Nb4Rh5Ga (space group Pmmm) by r2SCAN meta-GGA → absorptive part of the interband relative permittivity at 0.5 eV 86, absorptive part of the interband relative permittivity at 0.75 eV 63, absorptive part of the interband relative permittivity at 1 eV 38, absorptive part of the interband relative permittivity at 1.25 eV 28, absorptive part of the interband relative permittivity at 1.5 eV 29, absorptive part of the interband relative permittivity at 2 eV 30
TaZnAl4 (space group Pmmm) by r2SCAN meta-GGA → absorptive part of the interband relative permittivity at 0.5 eV 22, absorptive part of the interband relative permittivity at 0.75 eV 33, absorptive part of the interband relative permittivity at 1 eV 43, absorptive part of the interband relative permittivity at 1.25 eV 35, absorptive part of the interband relative permittivity at 1.5 eV 32, absorptive part of the interband relative permittivity at 2 eV 35
LaRhPF (space group P4/nmm) by r2SCAN meta-GGA → absorptive part of the interband relative permittivity at 0.5 eV 31, absorptive part of the interband relative permittivity at 0.75 eV 21, absorptive part of the interband relative permittivity at 1 eV 15, absorptive part of the interband relative permittivity at 1.25 eV 8.1, absorptive part of the interband relative permittivity at 1.5 eV 8.9, absorptive part of the interband relative permittivity at 2 eV 12
La8CuSi2 (space group C2/m) by r2SCAN meta-GGA → absorptive part of the interband relative permittivity at 0.5 eV 89, absorptive part of the interband relative permittivity at 0.75 eV 65, absorptive part of the interband relative permittivity at 1 eV 46, absorptive part of the interband relative permittivity at 1.25 eV 36, absorptive part of the interband relative permittivity at 1.5 eV 29, absorptive part of the interband relative permittivity at 2 eV 20
Sr2LaSe3 (space group C2/m) by r2SCAN+rVV10 → absorptive part of the interband relative permittivity at 0.5 eV 0.53, absorptive part of the interband relative permittivity at 0.75 eV 0.75, absorptive part of the interband relative permittivity at 1 eV 0.64, absorptive part of the interband relative permittivity at 1.25 eV 0.65, absorptive part of the interband relative permittivity at 1.5 eV 1.2, absorptive part of the interband relative permittivity at 2 eV 1.1
Sc6Ge2AsS3 (space group C2/m) by r2SCAN meta-GGA → absorptive part of the interband relative permittivity at 3 eV 9.6, absorptive part of the interband relative permittivity at 5 eV 7.0
K3Ag2PbCl9 (space group P-3m1) by r2SCAN+rVV10 → absorptive part of the interband relative permittivity at 3 eV 0.51, absorptive part of the interband relative permittivity at 5 eV 1.5
Y2Ru2Ge (space group C2/c) by r2SCAN meta-GGA → absorptive part of the interband relative permittivity at 3 eV 18, absorptive part of the interband relative permittivity at 5 eV 8.5
La4Pd5Pt2 (space group P2/m) by r2SCAN meta-GGA → absorptive part of the interband relative permittivity at 0.5 eV 49, absorptive part of the interband relative permittivity at 0.75 eV 25, absorptive part of the interband relative permittivity at 1 eV 22, absorptive part of the interband relative permittivity at 1.25 eV 21, absorptive part of the interband relative permittivity at 1.5 eV 15, absorptive part of the interband relative permittivity at 2 eV 14
YbGa (space group Pm-3m) by r2SCAN meta-GGA → absorptive part of the interband relative permittivity at 0.5 eV 22, absorptive part of the interband relative permittivity at 0.75 eV 81, absorptive part of the interband relative permittivity at 1 eV 28, absorptive part of the interband relative permittivity at 1.25 eV 30, absorptive part of the interband relative permittivity at 1.5 eV 18, absorptive part of the interband relative permittivity at 2 eV 17
Ru5Ga4Ge (space group P4/mmm) by r2SCAN meta-GGA → absorptive part of the interband relative permittivity at 3 eV 12, absorptive part of the interband relative permittivity at 5 eV 6.1
Sc3ZrC2S2 (space group P3m1) by r2SCAN meta-GGA → absorptive part of the interband relative permittivity at 3 eV 9.3, absorptive part of the interband relative permittivity at 5 eV 8.2
Ca3InO (space group Pm-3m) by r2SCAN meta-GGA → absorptive part of the interband relative permittivity at 3 eV 10, absorptive part of the interband relative permittivity at 5 eV 3.8
Ag2InAl2 (space group P4/mbm) by r2SCAN meta-GGA → absorptive part of the interband relative permittivity at 0.5 eV 63, absorptive part of the interband relative permittivity at 0.75 eV 60, absorptive part of the interband relative permittivity at 1 eV 67, absorptive part of the interband relative permittivity at 1.25 eV 59, absorptive part of the interband relative permittivity at 1.5 eV 48, absorptive part of the interband relative permittivity at 2 eV 29
Y2Pd6Si (space group Fm-3m) by r2SCAN meta-GGA → absorptive part of the interband relative permittivity at 0.5 eV 148, absorptive part of the interband relative permittivity at 0.75 eV 67, absorptive part of the interband relative permittivity at 1 eV 28, absorptive part of the interband relative permittivity at 1.25 eV 14, absorptive part of the interband relative permittivity at 1.5 eV 16, absorptive part of the interband relative permittivity at 2 eV 17
Ti3Ta2C4 (space group C2/m) by r2SCAN meta-GGA → absorptive part of the interband relative permittivity at 3 eV 14, absorptive part of the interband relative permittivity at 5 eV 9.6